First-principles data

| Crystal | Symmetry | Theory | Result |
|---|---|---|---|
| SrSnTe2 | #166 | r2SCAN | mass density 5.39 g/cm3; E_coh 3.49 eV/atom |
| InHf2SbS6 | #162 | r2SCAN | mass density 4.72 g/cm3; E_coh 4.73 eV/atom |
| MgTaON | P63mc | r2SCAN | mass density 9.68 g/cm3; energy relative to competing phases 216 meV/atom; E_coh 6.27 eV/atom |
| Cs10LiCu4Nb4AsTe20 | #5 | r2SCAN+rVV10 | mass density 4.91 g/cm3; E_coh 3.45 eV/atom |
| Sc10V4O25 | #82 | r2SCAN+U | mass density 4.07 g/cm3; energy relative to competing phases 69 meV/atom |
| Na3ScBr6 | #14 | r2SCAN+rVV10 | mass density 3.63 g/cm3; energy relative to competing phases 14 meV/atom; E_coh 3.50 eV/atom |
| Sr3Pt2 | #148 | r2SCAN+rVV10 | mass density 7.44 g/cm3; energy relative to competing phases -15 meV/atom; E_coh 4.38 eV/atom; DOS at the Fermi level 0.39 per eV per atom |
| ScTi6Ru7 | #148 | r2SCAN | mass density 8.41 g/cm3; energy relative to competing phases 4 meV/atom; E_coh 6.25 eV/atom; DOS at the Fermi level 0.23 per eV per atom |
| Nb3Co2Au3 | P4/mmm | r2SCAN | mass density 12.82 g/cm3; energy relative to competing phases 27 meV/atom; E_coh 4.99 eV/atom; DOS at the Fermi level 0.56 per eV per atom |
| Ni5Ga2C | #65 | r2SCAN | mass density 8.49 g/cm3; energy relative to competing phases 118 meV/atom; E_coh 4.71 eV/atom; DOS at the Fermi level 0.60 per eV per atom |
| L12-ordered Cu3Ag | - | r2SCAN+rVV10 | mass density 9.72 g/cm3; energy relative to competing phases 101 meV/atom; E_coh 3.79 eV/atom; DOS at the Fermi level 0.28 per eV per atom |
| SrRh6SbAs3 | #187 | LDA | mass density 10.00 g/cm3; DOS at the Fermi level 0.53 per eV per atom |
| BiO(HCO3) | #12 | r2SCAN+rVV10 | mass density 6.20 g/cm3; energy relative to competing phases 19 meV/atom; E_coh 4.81 eV/atom |
| Y5ZrGe3Se3 | #8 | r2SCAN | mass density 5.65 g/cm3; energy relative to competing phases 53 meV/atom; E_coh 5.34 eV/atom; DOS at the Fermi level 0.20 per eV per atom |
| Cd16Zn16OTe31 | #35 | r2SCAN | mass density 5.70 g/cm3; energy relative to competing phases 40 meV/atom; E_coh 2.34 eV/atom |
| VBO4 | I-4 | r2SCAN+U+rVV10 | mass density 2.64 g/cm3; energy relative to competing phases 39 meV/atom |